Nb substituting for Ti in TiMoN2 (P-3m1) (1 in 9) was studied in DFT-PBEsol, where its lattice constant a equals 2.836 Å, its lattice constant c equals 5.557 Å, its mean distance from the doped site to its 6 nearest neighbours equals 2.150 Å and its change in volume per atom equals 0.710 %.
Within DFT (LDA), orthorhombic Fe8SSeTe6 (#38) (remark: doubtful: it includes the strain energy of another functional's geometry) is found to have a formation energy of -0.09 eV/atom.
The (100) surface of CaPd2As2 (I4/mmm) (4.3 Å film) was studied in vdW-DF, where its density of states within about 0.2 eV of the Fermi level equals 0.457 states/eV per atom.
Within PBE+D3(BJ), high quartz (silicon(IV) oxide) is found to have a formation energy of -2.72 eV/atom. Experimentally, SiO2 (α) has a formation enthalpy of -910.7 kJ/mol (single crystal, 298.15 K, calorimetry).
the FeB-type titanium monosilicide(010) surface (film thickness 10.9 Å) was studied in DFT-PBEsol, where its mean distance to the nearest neighbour equals 2.443 Å, its distance between the film's outermost nuclei equals 9.244 Å and its shortest distance between two atoms equals 2.360 Å.
Within GFN1-xTB (tight binding), cubic Ge5Sn3 (#215) is found to have a shear modulus (Hill average) of 23.57 GPa, a Young's modulus (Hill average) of 63.29 GPa, an energy of mixing from Sn and Ge in the Fd-3m structure of -183.0 meV/atom, a Poisson's ratio (Hill average) of 0.342, a Vickers hardness (empirical estimate) of 3.559 GPa and a longitudinal speed of sound in a polycrystal of 4.226 km/s.
Within SevenNet-l3i5+D3(BJ) (machine-learned potential), BiSb3Se2Te4 (Pm) is found to have a volume of 29.9 Å³/atom.
Within DFT-PBEsol, the L12 Pt3Zn(111) surface (#221) (film thickness 4.5 Å) is found to have a density of states within about 0.2 eV of the Fermi level of 1.045 states/eV per atom.